the gas-phase dissociative electron attachment e⁻ + CoCp(CO)(py) → Co(CO)(py)⁻ + Cp (py: pyridine) was studied in r2SCAN-D4//ωB97X-D3(BJ) (remark: not checked against measurements; a ground state's spin is unsure), where its 0 K thermochemical limit for the reaction equals 1.76 eV. Within RPBE on r2SCAN+rVV10 geometries, a shorted capacitor of wurtzite Al0.67Sc0.33N (0001) on W(110) and under Al(111) (8 cation planes thick, ordered alloy with zigzag chains of the rarer cation, bcc W and fcc Al strained to fit the film, abrupt single-domain model, at the top electrode) (remark: the same calculation in r2SCAN+rVV10 missed its lab check; an electrode reconstructed; includes any change in the interface's bonding) is found to have an n-type SBH difference between polarization states (away from minus toward the electrode) of -0.09 eV. Within r2SCAN+rVV10, charge-compensated Lu-doped tetragonal Hf₀.₅Zr₀.₅O₂ (P42/nmc) with Lu on 6.25% of cation sites and vacancies on 1.56% of O sites (lattice-matched to the polar phase's (001) plane under -2% biaxial strain, own minimum-energy orientation, cation disorder from a single Hf₁₅Zr₁₅Lu₂O₆₃ SQS) (remark: this method missed its lab check) is found to have an energy relative to the polar orthorhombic Pca2_1 film of 14.3 meV per formula unit. Within LAK on r2SCAN geometries, an O atom (bonded to 3 In at 2.03 to 2.10 Å) in amorphous indium-zinc oxide (1:3 In:Zn) (sample 7, generated by quenching, no defect introduced) (remark: such values missed their lab check; a learned potential made the glass) is found to have a C_Q(¹⁷O) of 3.55 MHz. Within transition-state theory with Eckart tunneling on ωB97M-V//ωB97X-D3(BJ), the homogeneous gas-phase silylation step BBr₃ + SiHCl₃ → BBr₂SiCl₃ + HBr (remark: not checked against measurements) is found to have a log10 of the per-collision reaction probability at 100 °C in the high-pressure limit of -27.9, a log10 of the per-collision reaction probability at 200 °C in the high-pressure limit of -23.2, a log10 of the per-collision reaction probability at 300 °C in the high-pressure limit of -20.1 and a log10 of the per-collision reaction probability at 400 °C in the high-pressure limit of -17.9. oxygen vacancy near the a-HfO₂/a-In₂O₃ interface (a-In₂O₃ side, 5.0 Å from interface 1, site with 4 In nearest neighbors) was studied in HISS (remark: one site in one model; one charge is only metastable; the glass itself may hold the carrier; the defect moves or rebonds away from this site; not converged with the cell's size; a lower structure may be missing; the same calculation in HSE06 missed its lab check), where its E(+2/0) − E_V, with E_V of amorphous In₂O₃ equals 3.95 eV. An O atom (neighbours Zn at 1.99 Å (which has 4 O), In at 2.09 Å (5 O), In at 2.14 Å (5 O), In at 2.21 Å (6 O)) in amorphous indium-zinc oxide (2:1 In:Zn) (sample 6, generated by quenching, no defect introduced) was studied in DFT-r2SCAN (remark: not checked against measurements; a learned potential made the glass), where its ΔE_B(O 1s, initial state) with respect to the pristine-film O average equals -0.04 eV. An O atom (bonded to 1 In and 2 Ga; 3.00 Å from the defect) at interstitial H (charge +1; as a hydroxyl; nearest metals Ga at 2.5 Å, Ga at 2.6 Å, In at 2.8 Å, Ga at 2.8 Å and Ga at 2.8 Å) in amorphous indium-gallium oxide (1:5 In:Ga) was studied in LAK on r2SCAN geometries (remark: such values missed their lab check; a learned potential made the glass; includes a lasting rearrangement of the glass), where its C_Q(¹⁷O) equals 6.84 MHz.